MS2 predicts that Hf6CoIn2 (P-62m) has a D(E) averaged from about 0.4 eV below to about 0.4 eV above E_F of 1.015 states/eV per atom.
r2SCAN-L gives Cs at the Ba position in Ba₂SrAu (P4/mmm, No. 123) (1 in 16) a D(E) averaged from about 0.4 eV below to about 0.4 eV above E_F of 1.073 states/eV per atom.
DFT-HSE06 gives a neutral O-site vacancy (3-fold site) in MgTi₄O₈ (I4̄m2, No. 119) (26-atom cell) (remark: doubtful: a missing or small moment may come from starting with too little spin, or none) a D(E) averaged from about 0.4 eV below to about 0.4 eV above E_F of 0.233 states/eV per atom.
rev-vdW-DF2 gives a neutral Zn vacancy in Sr3ZnN (Pm-3m) (35-atom cell) a D(E) averaged from about 0.4 eV below to about 0.4 eV above E_F of 0.749 states/eV per atom.
DFT-r2SCAN gives WCrB (Immm, No. 71) a D(E) averaged from about 0.4 eV below to about 0.4 eV above E_F of 0.484 states/eV per atom.
DFT-PBEsol gives a neutral C-site vacancy (next to 3 Si and 1 Sn) in SnSi₅C₂Ge₄ (P1, No. 1) (24-atom cell) (remark: doubtful: it relaxed to a cell whose proportions differ from the given one's by over 8%) a D(E) averaged from about 0.4 eV below to about 0.4 eV above E_F of 0.286 states/eV per atom.
DFT-HSE06 predicts that a neutral La-site vacancy in LaTiGe₃ (P6₃/mmc, No. 194) (30-atom cell) has a D(E) averaged from about 0.4 eV below to about 0.4 eV above E_F of 0.220 states/eV per atom.
DFT-HSE06 predicts that a neutral native Se interstitial in TiMo₃Se₅Te₃ (P1, No. 1) (24-atom cell) has a D(E) averaged from about 0.4 eV below to about 0.4 eV above E_F of 0.250 states/eV per atom.
r2SCAN+D4 gives CuF₃ (Im3̄, No. 204) a D(E) averaged from about 0.4 eV below to about 0.4 eV above E_F of 0.362 states/eV per atom.
SOGGA gives MnB (Cmcm) a D(E) averaged from about 0.4 eV below to about 0.4 eV above E_F of 0.612 states/eV per atom, a spin polarisation of the electronic states near the Fermi level of 23.96 % and a largest atomic spin magnetic moment of 1.843 Bohr magnetons.
vdW-DF-cx gives Cr substituting for Ta in Ta2N (P-31m) (1 in 18) a D(E) averaged from about 0.4 eV below to about 0.4 eV above E_F of 0.433 states/eV per atom, a spin polarisation of the electronic states near the Fermi level of 9.17 %, a cell spin magnetic moment of 1.274 Bohr magnetons and a largest atomic spin magnetic moment of 1.268 Bohr magnetons.
SOGGA11 gives a neutral Al-site vacancy in Co₂CuAl₂ (R3̄m, No. 166) (35-atom cell) a D(E) averaged from about 0.4 eV below to about 0.4 eV above E_F of 1.073 states/eV per atom, a spin polarisation of the electronic states near the Fermi level of -43.16 %, a cell spin magnetic moment of 14.24 Bohr magnetons and a largest atomic spin magnetic moment of 1.316 Bohr magnetons.